HBr attack on an InCl2(H2O)-SbH2 cluster representing InSb with In–Sb bond rupture in aqueous medium, via initial addition of the incoming ligand to the metal, 1 M etchant as a preformed complex, 3 added explicit waters | LC-ωPBE-D3(BJ)/SMD//B3LYP-D4 (remark: this method missed its lab check; includes the metal's uptake of water; the metal may hold too few waters) | Gibbs energy of the product complex relative to the separated reactants (25 °C) -3.8 kJ/mol
aqueous cleavage of the Si-N bond of Si(NH2)2F-NHSiH3 (a cluster model of silicon nitride) by acetic acid, 1 M etchant, 3 more waters treated explicitly, associative channel | r2SCAN-D4/SMD//B3LYP-D4 (remark: this method missed its lab check) | Gibbs energy of the product complex relative to the separated reactants (25 °C) -49.1 kJ/mol
F⁻-induced scission of the In–O bond of In(OH)2(H2O)-OSi(OH)3 (a model cluster for In silicate) in water, 1 M etchant, 3 more waters treated explicitly, bond from the metal to the incoming group forms first | r2SCAN-D4/SMD//B3LYP-D4 (remark: this method missed its lab check; includes the metal's uptake of water; the metal may hold too few waters; forms with a further bridge, which can be much lower, were left out) | Gibbs energy of the product complex relative to the separated reactants (25 °C) -29.2 kJ/mol
the aqueous cleavage of the Si-Cl bond of SiCl3-Cl by water, 3 further explicit waters, in pure water, associative path | LC-ωPBE-D3(BJ)/SMD//B3LYP-D4 (remark: this method missed its lab check) | Gibbs energy of the product complex relative to the separated reactants (25 °C) -30.9 kJ/mol
aqueous cleavage of the Sn-O bond of Sn(OH)3-OZn(OH)(H2O)2 (a cluster model of an oxide of In, Ga, Zn or Sn, such as IGZO or ITO) by H2O2 (keeping its O-O bond), 1 M etchant, 3 more waters treated explicitly, bond from the metal to the incoming group forms first | LC-ωPBE-D3(BJ)/SMD//B3LYP-D4 (remark: this method missed its lab check; includes the metal's uptake of water; the metal may hold too few waters; forms with a further bridge, which can be much lower, were left out) | Gibbs energy of the product complex relative to the separated reactants (25 °C) -52.9 kJ/mol
Br2-induced oxidation in water of the Ga–As linkage in a GaCl2(H2O)–AsH2 cluster representing GaAs, 3 additional explicit water molecules, 1 M etchant, stepwise oxidation | PBE0-D3(BJ)/SMD//B3LYP-D4 (remark: this method missed its lab check; includes the metal's uptake of water; the metal may hold too few waters) | Gibbs energy of the product complex relative to the separated reactants (25 °C) -198.4 kJ/mol
H3PO4-promoted Si–N hydrolysis of the silicon nitride model cluster Si(NHSiH3)2(NH2)-NH2 in water, 1 M etchant, 3 more waters treated explicitly, associative channel | ωB97M-V/SMD//B3LYP-D4 (remark: this method missed its lab check) | Gibbs energy of the product complex relative to the separated reactants (25 °C) -68.8 kJ/mol
reaction Si(OH)2F-OSiH3 + HF + CH3COOH (aq, Si-O cleavage, SiO2 cluster model), 3 extra explicit H2O, [preassociated etchant] = 1 M, associative mechanism | r2SCAN-D4/SMD//B3LYP-D4 (remark: this method missed its lab check) | Gibbs energy of the product complex relative to the separated reactants (25 °C) 10.1 kJ/mol
HF attack on a Si(OSiH3)2(OH)-OH cluster representing SiO2 with Si–O bond rupture in aqueous medium, 1 M etchant, 3 more waters treated explicitly, associative channel | PBE0-D3(BJ)/SMD//B3LYP-D4 (remark: this method missed its lab check) | Gibbs energy of the product complex relative to the separated reactants (25 °C) 3.0 kJ/mol
the aqueous cleavage of the Si-O bond of SiF3-OSiH3 (a cluster model of SiO2) by HF with acetic acid, 3 further explicit waters, etchant at 1 mol/L, its parts already together, associative path | ωB97M-V/C-PCM//B3LYP-D4 (remark: this method missed its lab check) | Gibbs energy of the product complex relative to the separated reactants (25 °C) 19.1 kJ/mol
Si–N bond cleavage by HF together with H3O⁺ in the silicon nitride cluster model Si(NHSiH3)2F-NHSiH3 in aqueous solution, 3 extra explicit H2O, [preassociated etchant] = 1 M, associative mechanism | ωB97M-V/C-PCM//B3LYP-D4 (remark: this method missed its lab check) | Gibbs energy of the product complex relative to the separated reactants (25 °C) -84.5 kJ/mol
the aqueous cleavage of the Si-O bond of Si(OH)2-O in the ring Si(OH)2O(SiH2O)2 (a cluster model of strained SiO2) by H3PO4, 3 further explicit waters, etchant at 1 mol/L, associative path | PBE0-D3(BJ)/SMD//B3LYP-D4 (remark: this method missed its lab check) | Gibbs energy of the product complex relative to the separated reactants (25 °C) 1.8 kJ/mol
SiF3-NH2 + H3O⁺ acid hydrolysis reaction in water (Si–N cleavage, silicon nitride cluster model), 1 M etchant, 3 more waters treated explicitly, associative channel | DLPNO-CCSD(T)/CBS//B3LYP-D4 plus ωB97M-V/SMD solvation (remark: this method missed its lab check; probably too high, as the hydronium must stay beside the bond) | Gibbs energy of the product complex relative to the separated reactants (25 °C) -51.0 kJ/mol
the aqueous cleavage of the Si-C bond of SiF3-CH2SiH3 (a cluster model of SiC or SiCO) by water, 3 further explicit waters, in pure water, associative path | LC-ωPBE-D3(BJ)/SMD//B3LYP-D4 (remark: this method missed its lab check) | Gibbs energy of the product complex relative to the separated reactants (25 °C) -51.0 kJ/mol
H3O⁺-assisted cleavage of the Si–O bond by HF in water for the Si(OSiH3)(OH)F-OSiH3 cluster model of SiO2, 3 extra explicit H2O, [preassociated etchant] = 1 M, associative mechanism | ωB97M-V/SMD//B3LYP-D4 (remark: this method missed its lab check) | Gibbs energy of the product complex relative to the separated reactants (25 °C) 23.6 kJ/mol
SiF2-Si bond hydrolysis on model Si(100) (edge of a Si10 cage, H caps, water as reactant and solvent), associative pathway in pure water, 3 extra explicit H2O | LC-ωPBE-D3(BJ)/SMD//B3LYP-D4 (remark: this method missed its lab check) | Gibbs energy of the product complex relative to the separated reactants (25 °C) -65.6 kJ/mol